Simulation summary

Task: estimate the r2SCAN+U shifted to the HSE06 gap result for Tl2W3MoO12 (C2/m).
Answer: n(0) 2.47, ε_inf 6.11, refractive index n (λ = 589 nm) 2.65, optical anisotropy Δn in the long-wavelength limit 0.182, birefringence value (Δn) at λ = 589 nm 0.453 and direct-transition absorption onset at α = 1 × 10⁴ cm⁻¹ 1.53 eV